{"compound": "K4CuAgSbBi", "space_group": "Cm", "method": "HSE", "remark": "doubtful: it includes the strain energy of another functional's geometry", "energy relative to the composition-weighted average of K4Cu2SbBi and K4Ag2SbBi in their Amm2 forms [meV/atom]": 0.689}